Calculated properties

crystal, symmetry, case, functional, remark, result, experimental value
galena (lead sulphide), -, "(1 1 0) surface plane, slab thickness = 8.3 Å", r2SCAN, -, computed band gap 1.6 eV, bulk PbS (Fm-3m): band gap 0.4 eV (298 K)
triclinic RbMnO2, "P-1, #2", -, r2SCAN, not the ground state, largest local magnetic moment (spin contribution) 3.347 Bohr magnetons, -
ZrTi3V8, P3m1, "Hf substituting for V (site 1 of 4), 1 in 24", r2SCAN, -, D(E) averaged from about 0.4 eV below to about 0.4 eV above EF 1.730 states/eV per atom, -
monoclinic InGa5P4As2, "Cm, #8", "neutral As_P center (site 3 of 4), 36-atom cell, μi = μi(pure element)", r2SCAN+D3(BJ)-ATM, doubtful: it includes the strain energy of another functional's geometry, E_form 0.1 eV, -
CuIr3In8, Pm-3m, -, PET-MAD-S 1.6 (machine-learned potential), -, bulk modulus K 100 GPa, -
(1 1 0)-oriented tetragonal MgPtIn surface, "I4mm, #107", slab thickness = 14.7 Å, rev-vdW-DF2, -, D(E) averaged from about 0.2 eV below to about 0.2 eV above EF 0.367 states/eV per atom, -
HfNbAu, P4/nmm, "(100) surface, 5.1 Å film", r2SCAN, -, vacuum work function 3.7 eV, -
Co2Pt, -, "film, in (001) orientation,, thickness ≈ 11 Å, Rh substituted for the outermost Co", PBEsol, doubtful, D(E) averaged from about 0.2 eV below to about 0.2 eV above EF 1.410 states/eV per atom; spin polarisation in the vicinity of the Fermi level -42.74 %, -
AgCu5, Amm2, "(010) surface, 6.6 Å film", HSE06, doubtful: it includes the strain energy of another functional's geometry, surface energy per unit area 1.2 J/m2, -
monoclinic MgAgCl3, "P2_1/m, #11", -, BEEF-vdW, -, average electron effective mass 0.40 m_0, -
monoclinic Sc3BiSeS5, "P2_1/m, #11", -, PBEsol, -, average volume per atom 21 Å³/atom, -
(1 0 0)-oriented tetragonal SrCaCr2O8 surface, "I-4m2, #119", slab thickness = 3.7 Å, SG4, -, ionization potential 6.9 eV, -
Nb6MoRu, I4/mmm, "(100) surface, 11.3 Å film", r2SCAN, -, surface energy per unit area 2.6 J/m2, -
hexagonal Ca3AuIn3Ge2, "P-62m, #189", -, PET-OMat-S (machine-learned potential), -, Voigt–Reuss–Hill shear modulus 32.99 GPa; Young's modulus E in the Hill approximation 81.32 GPa; stiffness matrix element C11 90.13 GPa; stiffness matrix element C12 27.07 GPa; stiffness matrix element C13 31.44 GPa; stiffness matrix element C33 96.65 GPa, -
tetragonal Zr4NiSn, "P4/mcc, #124", "Sb_Sn center, 1/4 substitution", r2SCAN, -, substitutional energy -0.6 eV, -
hexagonal HfCo6As4, "P-6m2, #187", -, AM05, -, D(E) averaged from about 0.4 eV below to about 0.4 eV above EF 0.748 states/eV per atom, -